First-principles data

When Ti3Mo3SnGe (R3) is calculated with PET-MAD-S 1.6 (machine-learned potential), the cell volume per atom is 16.0 Å3/atom.

When SrZn (R-3m) is calculated with r2SCAN, the electronic DOS in a window of about ±0.2 eV centered on the Fermi energy is 0.847 states/eV per atom, the average Fermi velocity is 4.101 10⁵ m/s, the direction-averaged ωp is 4.083 eV, the basal-plane Drude plasma energy ħω_p is 4.180 eV, the ωp ∥ c is 3.883 eV and the bulk resistivity × MFP, directional mean is 16.09 10⁻¹⁶ Ω m².

We ran PET-OMat-S (machine-learned potential) on YAu5 (P-62m) and found that its bulk modulus B is 106 GPa.

We ran HSE06 on ScIn3O6 (Pmn21) (remark: doubtful: it includes the strain energy of another functional's geometry) and found that its E_f is -1.93 eV/atom.

When Cu3VS3Se (R3m) is calculated with PBEsol, the lowest optical phonon frequency at Γ (imaginary shown as negative) is 88.20 cm-1, the average ε∞ is 7.915 and the mean long-wavelength refractive index is 2.813.

We ran r2SCAN on Zr3O4 (I4/mmm) and found that its electronic DOS in a window of about ±0.2 eV centered on the Fermi energy is 0.207 states/eV per atom.

When Te4Sb3AsSe2 (Cm) is calculated with r²SCAN+D3(BJ), the lowest optical phonon frequency at Γ (imaginary shown as negative) is 39.05 cm-1.

We ran r2SCAN on CaO3 (Aea2) (+1.5% biaxial strain in the (001) plane, other dimensions held) and found that its lowest optical phonon frequency at Γ (imaginary shown as negative) is 90.34 cm-1, its average ε∞ is 2.970 and its mean long-wavelength refractive index is 1.723.

When delafossite LaCuO2 (R-3m) ((0001) biaxial strain, ε = +1.2%) is calculated with PBEsol, the lowest optical phonon frequency at Γ (imaginary shown as negative) is 112.7 cm-1.

We ran PBEsol on In6WO12 (R-3) ((0001) biaxial strain, ε = +3%) and found that its lowest optical phonon frequency at Γ (imaginary shown as negative) is 66.17 cm-1, its average ε∞ is 5.556, its mean long-wavelength refractive index is 2.357 and its birefringence (ne − no) is -0.061.

We ran r2SCAN on ordered ZnGa1.5In0.5O4 (R-3m) and found that its cell volume per atom is 10.9 Å3/atom.

When PoAlGaO4 (I-4m2) is calculated with HSE06, the calculated minimum direct energy gap is 2.138 eV.

When ordered In0.6Ga0.4P0.6As0.4 (Imm2) ((001) biaxial strain, ε = -1%) is calculated with MACE-MPA-0+D3(BJ) (machine-learned potential), the E(ε) − E(0) is 1.283 meV atom⁻¹ and the mean in-plane stress (negative in compression) is -0.850 GPa.

We ran r2SCAN on BaMg2As2 (Fddd) and found that its Voigt–Reuss–Hill shear modulus is 22.38 GPa, its VRH-averaged elastic modulus E is 58.14 GPa, its ν_VRH is 0.299, its polycrystalline longitudinal sound velocity is 4.377 km s⁻¹ and its transverse sound velocity vt of the polycrystalline aggregate is 2.344 km s⁻¹.

When LaAu2Zn2 (I4/mmm) is calculated with WC, the electronic DOS in a window of about ±0.2 eV centered on the Fermi energy is 0.579 states/eV per atom.

We ran PBEsol on HfZrNbN2 (R3m) and found that its elastic modulus C33 is 414.6 GPa, its elastic modulus C44 is 132.5 GPa, its direction-averaged ωp is 4.795 eV, its basal-plane Drude plasma energy ħω_p is 3.910 eV, its ωp ∥ c is 6.195 eV and its bulk resistivity × MFP, directional mean is 13.03 10⁻¹⁶ Ω m².

When ordered CsK0.5Rb0.5Se (P-4m2) is calculated with MACE-MPA-0 (machine-learned potential), the elastic modulus C44 is 9.35 GPa, the ν_VRH is 0.281, the polycrystalline longitudinal sound velocity is 3.256 km s⁻¹, the transverse sound velocity vt of the polycrystalline aggregate is 1.796 km s⁻¹ and the Debye characteristic temperature from elastic data is 164.8 K.

When LaYSc2Ge2O10 (C2) is calculated with rVV10, the directionally averaged hole effective mass (harmonic mean) is 1.098 m_e.

When Mg6AgGa2 (P-62m) is calculated with PBEsol, the E_f is -0.16 eV/atom.

We ran PET-OMAD-S (machine-learned potential) on Ca2CdZnTe4 (I-4) and found that its lowest optical phonon frequency at Γ (imaginary shown as negative) is 38.38 cm-1, its direction-averaged lattice contribution to the thermal conductivity at 300 K is 0.606 W/(m K), its phonon thermal conductivity perpendicular to the c-axis at 300 K is 0.655 W/(m K), its lattice thermal conductivity in the c direction at 300 K is 0.509 W/(m K) and its orientation-averaged phonon thermal conductivity at 300 K for isotopically pure material is 0.608 W/(m K).

We ran HSE06 on ordered In0.5Ga0.5P0.25As0.75 (P3m1) and found that its E_f is -0.36 eV/atom.

When TiTa3N4 (P-6m2) (at the lattice parameters of TiMo3N4) is calculated with r²SCAN-L, the electronic DOS in a window of about ±0.2 eV centered on the Fermi energy is 0.426 states/eV per atom.

When ordered ZnSn0.75Ge0.25N2 (P1) (under 5 GPa pressure) is calculated with HSE06, the lowest optical phonon frequency at Γ (imaginary shown as negative) is 106.8 cm-1.

When ScPt2In (Cmcm) is calculated with HISS, the electronic DOS in a window of about ±0.2 eV centered on the Fermi energy is 0.373 states/eV per atom.